Computed values

1. ZnGa4As4S (space group No. 160): r2SCAN+D3(BJ)-ATM cell volume per atom 21.9 A^3/atom
2. ScNb2B6 (space group P6/mmm): r2SCAN+D3(BJ) cell volume per atom 9.2 A^3/atom